Calculated properties

clean (110) surface of copper, reaction Hf(NMe2)4 → C8H23HfN4* + H* (by C-H scission; Hf(NMe2)4 = tetrakis(dimethylamido)hafnium) at a full inhibitor layer of aniline (bound by aniline → C6H6N* + ½ H2; 3.7 per nm²), less one molecule per cell,, 1.08 nm² cell by optB88-vdW//r²SCAN+rVV10 (remark: not checked against measurements) -> transition-state energy (relative to the separated reactants) -0.95 eV, activation barrier (from the adsorbed state) 0.62 eV, reaction energy (from the separated reactants to the adsorbed products) -0.98 eV
amorphous Si3N4 with 4.3 NH2 and 4.3 NH per nm², carrying the product of N-H* + Ru(EtCp)(NC4H4) → N-Ru(EtCp)* + pyrrole, reaction Ru(EtCp)* + H2 → RuH* + EtCpH, 1.16 nm² cell, gas at 10 Pa by transition-state theory on ωB97M-V//r²SCAN+rVV10 (remark: not checked against measurements; a lower path may exist; its edge-sharing tetrahedra may be unusually reactive; one patch of a glass that a learned potential made; the precursor's own reaction is doubtful; the product can fall back, so it assumes a further step that takes 1 s; the saddle covers only part of the step; the slab has a lower form; with estimated vibrations) -> log10 of the net rate per site in s⁻¹, ignoring competing reactions (150 °C) -20.5, log10 of the net rate per site in s⁻¹, ignoring competing reactions (250 °C) -18.8, log10 of the net rate per site in s⁻¹, ignoring competing reactions (350 °C) -16.1, log10 of the net rate per site in s⁻¹, ignoring competing reactions (450 °C) -12.8